First-principles data

- clean Mo(110) surface, one impact of a neutral 25 eV F atom, incident along the normal, on a line that passes 0.87 Å from Mo at the top and 0.84 Å from Mo 2.1 Å below the top, slab at 0 K: r2SCAN molecular dynamics (remark: one trajectory, not a mean) residual kinetic energy of the retained atoms when the run ends at 326 fs 4.53 eV, increase in potential energy at the end of the 326 fs run 5.59 eV, energy lost to the surrounding solid (modeled as damping) by the end of the simulation at 326 fs 4.85 eV
- graphite(0001), one impact of a neutral 48 eV Ar atom, incident along the normal, on a line that passes 0.70 Å from C at the top and 0.72 Å from C at the top, slab at 0 K: r2SCAN molecular dynamics (remark: the whole top sheet rose, which only so small a cell allows; one trajectory, not a mean) residual kinetic energy of the retained atoms when the run ends at 387 fs 11.63 eV, increase in potential energy at the end of the 387 fs run 14.49 eV, energy lost to the surrounding solid (modeled as damping) by the end of the simulation at 387 fs 13.63 eV
- monolayer of MoS2, one impact of a neutral 25 eV H atom, incident along the normal, on a line that passes 1.44 Å from S at the top and 1.89 Å from S at the top, slab at 0 K: r2SCAN molecular dynamics (remark: the error in the total energy is over a tenth of the energy lost; one trajectory, not a mean) residual kinetic energy of the retained atoms when the run ends at 76 fs 0.01 eV, increase in potential energy at the end of the 76 fs run 0.02 eV, energy lost to the surrounding solid (modeled as damping) by the end of the simulation at 76 fs 0.00 eV
- clean W(100) surface, one impact of a neutral 25 eV He atom, incident along the normal, on a line that passes 1.18 Å from W at the top and 1.37 Å from W 1.5 Å below the top, slab at 0 K: r2SCAN molecular dynamics (remark: one trajectory, not a mean) residual kinetic energy of the retained atoms when the run ends at 136 fs 1.53 eV, increase in potential energy at the end of the 136 fs run 2.18 eV, energy lost to the surrounding solid (modeled as damping) by the end of the simulation at 136 fs 0.36 eV
- bare Cu(111), one impact of a neutral 25 eV O atom, incident along the normal, aimed at a point 0.1 Å from the highest Cu atom, on a line that passes 0.10 Å from Cu at the top and 1.36 Å from Cu 2.1 Å below the top, slab at 0 K: r2SCAN molecular dynamics (remark: one trajectory, not a mean) residual kinetic energy of the retained atoms when the run ends at 172 fs 4.94 eV, increase in potential energy at the end of the 172 fs run 7.16 eV, energy lost to the surrounding solid (modeled as damping) by the end of the simulation at 172 fs 3.85 eV
- rearranged form of amorphous SiO2 with F, one impact of a neutral 50 eV Ar atom, incident along the normal, aimed at a point 0.1 Å from the middle of the widest gap between the top atoms, on a line that passes 1.84 Å from F 0.5 Å below the top and 1.56 Å from O 1.2 Å below the top, slab at 0 K: r2SCAN molecular dynamics (remark: one trajectory, not a mean; a learned potential made the glass) residual kinetic energy of the retained atoms when the run ends at 254 fs 14.54 eV, increase in potential energy at the end of the 254 fs run 24.32 eV, energy lost to the surrounding solid (modeled as damping) by the end of the simulation at 254 fs 11.94 eV
- bare monoclinic HfO2(-111), one impact of a neutral 15 eV Ar atom, incident along the normal, aimed at a point 0.1 Å from the middle of the widest gap between the top atoms, on a line that passes 0.30 Å from O 2.0 Å below the top and 1.78 Å from Hf 1.5 Å below the top, slab at 0 K: r2SCAN molecular dynamics (remark: one trajectory, not a mean) residual kinetic energy of the retained atoms when the run ends at 184 fs 3.44 eV, increase in potential energy at the end of the 184 fs run 3.87 eV, energy lost to the surrounding solid (modeled as damping) by the end of the simulation at 184 fs 0.50 eV
- clean Si(100)-p(2×2) (buckled dimers) + 10.2 Cl/nm², one impact of a neutral 25 eV Ar atom, incident along the normal, on a line that passes 1.95 Å from Cl 1.1 Å below the top and 1.75 Å from Si 4.3 Å below the top, slab at 0 K: r2SCAN molecular dynamics (remark: one trajectory, not a mean) residual kinetic energy of the retained atoms when the run ends at 524 fs 6.75 eV, increase in potential energy at the end of the 524 fs run 9.12 eV, energy lost to the surrounding solid (modeled as damping) by the end of the simulation at 524 fs 6.69 eV
- NH2- and NH-terminated a-Si3N4 (rearranged structure), one impact of a neutral 25 eV Ar atom, incident along the normal, aimed at a point 0.1 Å from the highest Si atom, on a line that passes 0.60 Å from H 0.7 Å above the top and 0.66 Å from N at the top, slab at 0 K: r2SCAN molecular dynamics (remark: the total energy wasn't well conserved; one trajectory, not a mean; a learned potential made the glass) residual kinetic energy of the retained atoms when the run ends at 347 fs 6.68 eV, increase in potential energy at the end of the 347 fs run 9.08 eV, energy lost to the surrounding solid (modeled as damping) by the end of the simulation at 347 fs 8.32 eV
- clean Pt(111) surface, one impact of a neutral 6.8 eV Xe atom, target at 0 K, bombarded at 30° to the normal, line of incidence 1.38 and 1.69 Å from two Pt atoms in the top surface plane: r2SCAN molecular dynamics (remark: one trajectory, not a mean) residual kinetic energy of the retained atoms when the run ends at 419 fs 1.54 eV, increase in potential energy at the end of the 419 fs run 1.44 eV, energy lost to the surrounding solid (modeled as damping) by the end of the simulation at 419 fs 1.29 eV
- clean Si0.5Ge0.5(100) with the p(2×2) buckled-dimer reconstruction, one impact of a neutral 25 eV Ar atom, incident along the normal, on a line that passes 0.80 Å from Ge at the top and 1.81 Å from Ge 1.5 Å below the top, slab at 0 K: r2SCAN molecular dynamics (remark: one trajectory, not a mean) residual kinetic energy of the retained atoms when the run ends at 247 fs 7.24 eV, increase in potential energy at the end of the 247 fs run 11.36 eV, energy lost to the surrounding solid (modeled as damping) by the end of the simulation at 247 fs 1.77 eV